We ran SCAN+rVV10 on ordered GaTe₀.₅Se₀.₅ (P6̄m2) and found that its electron band mass is 0.15 m₀.
When PtCuGaCd (F4̄3m) is calculated with WC, the density of states N(E) averaged over approximately EF ± 0.2 eV is 0.305 states/eV per atom and the average Fermi velocity is 10.73 10⁵ m/s.
When B20 cobalt monosilicide (-3% biaxial strain in the (110) plane) is calculated with DFT (r2SCAN), the strain energy Es is 30.01 meV/atom and the average of the two in-plane principal stresses (tension taken as positive) is -15.73 GPa.
When silver indium selenide (AgInSe₂) (P4₂/m) (-1% uniaxial strain along [100]) is calculated with vdW-DF2, the hole effective mass (harmonic mean over directions) is 1.242 m₀.
We ran DFT (PBEsol) on Ti8Ir (I4/mmm) and found that its density of states N(E) averaged over approximately EF ± 0.2 eV is 1.708 states/eV per atom.
When Sn4Pb2STe5 (P3m1) (-3% uniaxial strain along [11-20]) is calculated with hybrid DFT (HSE06) (remark: doubtful: the cells may differ in a second way, such as a distortion that only some of them made, so their differences needn't come from the stated change), the calculated band-gap energy is 0.30 eV.
We ran rev-vdW-DF2 on SnBiS (C2/m) (at 6 GPa) and found that its density of states N(E) averaged over approximately EF ± 0.2 eV is 0.229 states/eV per atom.
When Nb₅Ir₄Pd (P4/mmm) (+2% uniaxial strain along [001]) is calculated with MS0, the density of states N(E) averaged over approximately EF ± 0.2 eV is 0.820 states/eV per atom.
We ran TM on MnAuSe4 (P2/m) (spins up-up-down) and found that its density of states N(E) averaged over approximately EF ± 0.4 eV is 0.412 states/eV per atom, its spin polarisation near the Fermi level is -12.15 %, its largest single-site spin moment (m_max) is 2.341 μB and its E − E(FM start) is 62.36 meV per Mn atom.
When strontium superoxide (SrO₄) (C2/c) (+3.6% shear strain between [100] and [010]) is calculated with DFT (r2SCAN), the density of states N(E) averaged over approximately EF ± 0.2 eV is 1.016 states/eV per atom, the strain energy Es is 1.055 meV/atom and the shear stress σs is 0.791 GPa.
When Pd2CoNiGe2 (P-4m2) is calculated with SCAN (remark: doubtful: it includes the strain energy of another functional's geometry), the formation energy is -0.41 eV per atom.
When CdSiP2 (I-42d) (-1.6% uniaxial strain along [110]) is calculated with vdW-DF-cx, the electron band mass is 0.34 m₀.
We ran MS0 on CdInGaGeN4 (I-4) (-1% uniaxial strain along [100]) and found that its electron band mass is 0.09 m₀.
When Ag₂CdSiS₂Se₂ (C2) (+1.6% biaxial strain in the (001) plane, other dimensions held) is calculated with hybrid DFT (HSE06), the calculated Eg^dir is 1.840 eV and the median energy of optical transitions is 6.431 eV.
When Ni3GeS4 (Pmm2) is calculated with SevenNet-l3i5 (machine-learned potential), the lowest Γ-point phonon frequency excluding acoustic modes (imaginary reported as negative) is 55.68 cm-1.
We ran DFT (PBEsol) on Co₂IrSi₂ (P3m1) and found that its total magnetic moment per atom is 0.18 μB per atom.